- bare Si(001)-2×1, band of the antisymmetric Si-Cl stretch of Cl bonded to Si (one mode per cell) at the reacting site after the step SiH2Cl2(g) → SiHCl2* + H* (at the two atoms of one dimer (bare Ge and bare Ge)), 2.4 nm² cell: r2SCAN+rVV10 (remark: not checked against measurements; this method's intensities are noisy on Si and Ge, and weak ones by twofold or more; the product may have lower forms) infrared intensity I_⊥ (per cell, field perpendicular to the surface plane) 0.4 km/mol
- an extra Ru atom in hydrogenated amorphous silicon, with 10% H, charge 0, mean over cells' lowest sites: HSE06 on r2SCAN geometries (remark: not checked against measurements; a learned potential made the glass; the glass settled further in some cells) solution energy relative to a free Ru atom -6.30 eV
- monoclinic HfO2(-111) hydroxylated to 2.3 bridged and 2.3 terminal OH groups/nm², C atom (in C11H13Hf; bonded to 3 H and Hf) of the adsorbed product of the step O-H* + HfCp2Me2 → O-Hf(C5H5)2Me* + CH4, coverage 0.76 per nm²: HSE06 ΔSCF on r2SCAN+rVV10 geometries (remark: its lab check passed, but had no case like this; the product may have lower forms) BE(C 1s) relative to E_vac of the surface prior to adsorption (single-line experimental calibration) 288.18 eV
- Al(CH3CH(CH2)CH3)3I* → Al(CH3CH(CH2)CH3)3* + I* on the Al/Sc-terminated Al3Sc(111) surface: RPBE//rev-vdW-DF2 (remark: an adsorbate has partly split) forward activation barrier from the adsorbed reactant 0.06 eV
- TiN(111) capped by 1 ML O in the next-layer N positions, with one in three O bearing H, reaction O-H* + MoO2Cl2 → O-MoO2Cl* + HCl, 0.93 nm² cell, gas at 10 Pa: transition-state theory on rev-vdW-DF2//r2SCAN+rVV10 (remark: this method missed its lab check on sticking probabilities; crowded by its periodic images; the adsorbed molecule is an ion; the path was followed in a higher electronic state) Arrhenius activation energy of the reaction from the adsorbed state at 250 °C 0.78 eV, decadic logarithm of the rate coefficient in s⁻¹ for reaction out of the adsorbed state at 250 °C 5.2
- bare Ru(0001) slab, reaction CH3O3S* → CH3* + O3S* at a full inhibitor layer of methanesulfonic acid (bound by MeSO3H → CH3SO3* + ½ H2; 5.7 per nm²), 1.57 nm² cell: RPBE//r2SCAN+rVV10 (remark: r2SCAN+rVV10 missed its lab check on layers' densities and losses; a product that is written as adsorbed lies loose; the products may lie far above their lowest places) ΔE_rxn (adsorbed products) 0.99 eV
- a-SiO2 (4.1 OH/nm²), reaction O-H* + MoF6 → O-MoF5* + HF at a full inhibitor layer of ethanol (bound by EtOH + OH* → C2H5O* + H2O; 3.4 per nm²), 1.45 nm² cell, gas at 10 Pa: transition-state theory on rev-vdW-DF2//r2SCAN+rVV10 (remark: not checked against measurements; one patch of a glass that a learned potential made; the slab has a lower form; with estimated vibrations) log10(r_net / s⁻¹) per site at 250 °C, competing reactions neglected -13.3, log10(r_net / s⁻¹) per site at 400 °C, competing reactions neglected -10.4, log10(r_net / s⁻¹) per site at 550 °C, competing reactions neglected -8.5
- β-Si3N4 (space group P63/m), interstitial Ir, net spin 2 μB at charge +1 and 1 μB at charge 0: DFT-HSE06 (remark: such barriers missed their lab check, and real ones can be far lower) Marcus barrier for hole capture in charge state 0 0.59 eV
- H interstitial near Si3N4 on both polar faces of Al0.25Ga0.75N, 5.8 Å into the Al0.25Ga0.75N from interface 2, the N face, (000-1), of Al0.25Ga0.75N against Si3N4, bonded to 1 N at charge +1, bonded to 3 Al at charge -1, Fermi level at the VBM of Al0.25Ga0.75N, against H2 molecules: DFT-HSE06 (remark: one site in one model; the H stays a proton, with its electrons on the stack's own atoms; not checked against measurements) formation energy of the defect with charge q = 0 2.90 eV
- gaseous Y(EtCp), name: (ethylcyclopentadienyl)yttrium: ωB97X-D3(BJ) (remark: a ground state's spin is unsure) Hirshfeld charge on Y 0.13 e, Hirshfeld group charge of the ethyl-substituted Cp ligand -0.13 e
- InGaZnO4 (amorphous), H atom (neighbours Zn at 1.65 Å (which has 3 O), In at 2.02 Å (5 O); nearest O at 2.51 and 2.53 Å; H at 1.91 Å) with the most spin in its sphere at an O vacancy holding two H (charge +1; as two H on metals; the missing O was bonded to 3 In and 1 Zn; nearest metals Zn at 1.7 Å, In at 2.3 Å, In at 2.3 Å, In at 2.5 Å and Zn at 3.0 Å): HSE06 on r2SCAN geometries (remark: a learned potential made the glass; the structure isn't a minimum in HSE06; this form is never the stable one in HSE06) local s spin magnetization inside the PAW sphere 0.176 electrons
- Ga3≡N• dangling bond near the SiO2/polar GaN interfaces, 1.0 Å into the GaN from interface 2, the N face, (000-1), of GaN against SiO2, total charge 0, reaction: among the atoms of N-H + H′2, a step that breaks H-H and forms N-H and Si-H: HISS (remark: one path at one site in one model; not checked against measurements) ΔE_IS relative to a lone neutral passivated DB and H2 gas 1.46 eV, ΔE of the final state (reference: passivated site alone at q = 0 and free H2) 1.42 eV
- the reaction N(CH3)2* → CH3NCH2* + H* on Ni-terminated δ-Ni2Si(100) (axes b < a < c): RPBE//rev-vdW-DF2 forward activation barrier from the adsorbed reactant 0.67 eV
- dissociation step *Mo(CO)2 → *Mo(CO) + *CO on N/Mo(321) with 10.8 N atoms per nm² already on the surface, 1.11 nm² cell: rev-vdW-DF2 (remark: this method missed its lab check on clean surfaces' barriers; the layer has a lower arrangement that the search missed; the surface itself rearranges; the layer rearranges into a higher form than its reference, and a lower one may exist; the search may have missed a lower arrangement of the layer; only an estimate, as no saddle converged) coverage-induced shift of the transition-state energy from its clean-surface value, both relative to the gas phase 1.36 eV
- splitting of chemisorbed SiFI2 into adsorbed SiI2 and a fluorine adatom on Si-terminated CoSi2(111): harmonic transition-state theory on rev-vdW-DF2 (remark: this method missed its lab check on barriers) log10 of the forward rate constant in s⁻¹ at 200 °C 7.5, log10 of the forward rate constant in s⁻¹ at 300 °C 8.4, log10 of the forward rate constant in s⁻¹ at 400 °C 9.0, 300 °C reverse rate constant per site at unit coverages, log10(k/s⁻¹) 9.8
- wurtzite AlN (space group P63mc), tungsten-on-aluminum substitution (W_Al): DD-RSH-CAM maximum stable charge state, q_max 3 e, lowest stable charge state q -2 e